DFT results

| compound | case | theory | remark | result |
|---|---|---|---|---|
| the gas-phase reaction MoOF4 + Si(OH)(CH3)(OSiH3)2 → Mo(OSi(CH3)(OSiH3)2)(OH)F4 | second reactant: a molecular model of a silanol beside a methyl; surface modeled: a low-k organosilicate | PBE0-D3(BJ)//ωB97X-D3(BJ) | not checked against measurements | ΔH of reaction at 298 K 2.0 kJ/mol |
| electron-impact ion-pair formation from gas-phase SiF3 giving SiF2⁺ and F⁻ | - | PBE0-D3(BJ)//ωB97X-D3(BJ) | not checked against measurements | Eth (thermochemical, 0 K) 11.90 eV |